{"formula": "NdNi2Al3", "sg": "P6/mmm", "xc": "DFT-r2SCAN", "distance between the nearest nickel and aluminum atoms [angstrom]": 2.52, "distance between the nearest neodymium and nickel atoms [angstrom]": 3.07}
{"formula": "Rb2CaH2F2", "sg": "I4/mmm", "xc": "DFT-r2SCAN", "distance between the nearest calcium and hydrogen atoms [angstrom]": 2.20, "distance between the nearest calcium and fluorine atoms [angstrom]": 2.24, "distance between the nearest rubidium and fluorine atoms [angstrom]": 2.74}
{"formula": "Y-Rh-Sn compound Y2Rh2Sn", "sg": "Immm", "xc": "DFT-r2SCAN", "smallest rhodium–rhodium separation d_min [angstrom]": 2.65, "distance between the nearest rhodium and tin atoms [angstrom]": 2.71, "distance between the nearest yttrium and rhodium atoms [angstrom]": 2.93}
{"formula": "Nb4MoMn", "sg": "P4/mmm", "xc": "DFT-r2SCAN", "distance between the nearest niobium and manganese atoms [angstrom]": 2.69, "distance between the nearest niobium and molybdenum atoms [angstrom]": 2.76}
{"formula": "lanthanum cerium yttrium nitride La4Ce3YN8", "sg": "R-3m", "xc": "DFT-r2SCAN", "distance between the nearest cerium and nitrogen atoms [angstrom]": 2.51, "distance between the nearest yttrium and nitrogen atoms [angstrom]": 2.51, "distance between the nearest lanthanum and nitrogen atoms [angstrom]": 2.64}
{"formula": "sodium bismuth neptunium sulfide Na3Bi2NpS6", "sg": "C2/m", "xc": "DFT-r2SCAN", "distance between the nearest neptunium and sulfur atoms [angstrom]": 2.83, "distance between the nearest bismuth and sulfur atoms [angstrom]": 2.84, "distance between the nearest sodium and sulfur atoms [angstrom]": 2.91}
{"formula": "barium palladium silver antimonide BaPdAgSb2", "sg": "I-4m2", "xc": "r2SCAN+rVV10", "distance between the nearest silver and antimony atoms [angstrom]": 2.75, "distance between the nearest palladium and antimony atoms [angstrom]": 2.75, "distance between the nearest barium and antimony atoms [angstrom]": 3.65}
{"formula": "Rb2BaFeO4", "sg": "I-4", "xc": "r2SCAN+U", "distance between the nearest iron and oxygen atoms [angstrom]": 1.80, "distance between the nearest barium and oxygen atoms [angstrom]": 2.54, "distance between the nearest rubidium and oxygen atoms [angstrom]": 2.77}
{"formula": "lanthanum arsenide La2As", "sg": "I4/mmm", "xc": "r2SCAN+rVV10", "smallest lanthanum–lanthanum separation d_min [angstrom]": 3.12, "distance between the nearest lanthanum and arsenic atoms [angstrom]": 3.21}
{"formula": "HgGa2TeS3", "sg": "P1", "xc": "r2SCAN+rVV10", "distance between the nearest gallium and sulfur atoms [angstrom]": 2.28, "distance between the nearest mercury and sulfur atoms [angstrom]": 2.56, "distance between the nearest gallium and tellurium atoms [angstrom]": 2.60}
{"formula": "Mg-Ni-Ga compound MgNi2Ga", "sg": "P4/mmm", "xc": "DFT-r2SCAN", "distance between the nearest nickel and gallium atoms [angstrom]": 2.46, "distance between the nearest magnesium and nickel atoms [angstrom]": 2.65}
{"formula": "CaTe", "sg": "P63/mmc", "xc": "r2SCAN+rVV10", "distance between the nearest calcium and tellurium atoms [angstrom]": 3.19}
{"formula": "La10Sb3Se7", "sg": "C2/m", "xc": "r2SCAN+rVV10", "distance between the nearest lanthanum and selenium atoms [angstrom]": 3.04, "distance between the nearest lanthanum and antimony atoms [angstrom]": 3.13}
{"formula": "Zr2VSi2", "sg": "P4/mbm", "xc": "DFT-r2SCAN", "smallest silicon–silicon separation d_min [angstrom]": 2.43, "distance between the nearest vanadium and silicon atoms [angstrom]": 2.63, "distance between the nearest zirconium and silicon atoms [angstrom]": 2.67}
{"formula": "AgCd2IO6", "sg": "R3", "xc": "DFT-r2SCAN", "distance between the nearest iodine and oxygen atoms [angstrom]": 1.90, "distance between the nearest cadmium and oxygen atoms [angstrom]": 2.22, "distance between the nearest silver and oxygen atoms [angstrom]": 2.31}
{"formula": "rubidium sodium copper sulfide RbNa2CuS2", "sg": "I4/mmm", "xc": "r2SCAN+rVV10", "distance between the nearest copper and sulfur atoms [angstrom]": 2.10, "distance between the nearest sodium and sulfur atoms [angstrom]": 2.75, "distance between the nearest rubidium and copper atoms [angstrom]": 3.39}
{"formula": "Cu2InS2Te", "sg": "Cc", "xc": "DFT-r2SCAN", "distance between the nearest copper and sulfur atoms [angstrom]": 2.25, "distance between the nearest indium and sulfur atoms [angstrom]": 2.48, "distance between the nearest copper and tellurium atoms [angstrom]": 2.54}
{"formula": "La-Mg-Cu compound LaMg2Cu2", "sg": "I4/mmm", "xc": "DFT-r2SCAN", "smallest copper–copper separation d_min [angstrom]": 2.48, "distance between the nearest magnesium and copper atoms [angstrom]": 2.76, "distance between the nearest lanthanum and copper atoms [angstrom]": 3.18}
{"formula": "Rb2Mg(SO4)2·6H2O", "sg": "P21/c", "xc": "DFT-r2SCAN", "distance between the nearest hydrogen and oxygen atoms [angstrom]": 0.98, "distance between the nearest sulfur and oxygen atoms [angstrom]": 1.48, "distance between the nearest magnesium and oxygen atoms [angstrom]": 2.03, "distance between the nearest rubidium and oxygen atoms [angstrom]": 2.86}
{"formula": "magnesium aluminum vanadium oxide Mg2AlVO6", "sg": "R3", "xc": "DFT-r2SCAN", "distance between the nearest vanadium and oxygen atoms [angstrom]": 1.78, "distance between the nearest aluminum and oxygen atoms [angstrom]": 1.81, "distance between the nearest magnesium and oxygen atoms [angstrom]": 1.99}
{"formula": "KS2O3", "sg": "Cc", "xc": "DFT-r2SCAN", "distance between the nearest sulfur and oxygen atoms [angstrom]": 1.45, "smallest sulfur–sulfur separation d_min [angstrom]": 2.01, "distance between the nearest potassium and oxygen atoms [angstrom]": 2.63}
{"formula": "Rb4CmF10", "sg": "P-1", "xc": "DFT-r2SCAN", "smallest fluorine–fluorine separation d_min [angstrom]": 2.00, "shortest Cm–F bond length [angstrom]": 2.14, "distance between the nearest rubidium and fluorine atoms [angstrom]": 2.73}
{"formula": "strontium magnesium gallium silicide SrMg2GaSi", "sg": "I4mm", "xc": "DFT-r2SCAN", "distance between the nearest gallium and silicon atoms [angstrom]": 2.47, "distance between the nearest magnesium and silicon atoms [angstrom]": 2.77, "distance between the nearest strontium and silicon atoms [angstrom]": 3.39}
{"formula": "MgCo2Mn4O12", "sg": "C2", "xc": "r2SCAN+U+rVV10", "distance between the nearest manganese and oxygen atoms [angstrom]": 1.86, "distance between the nearest cobalt and oxygen atoms [angstrom]": 1.89, "distance between the nearest magnesium and oxygen atoms [angstrom]": 2.11}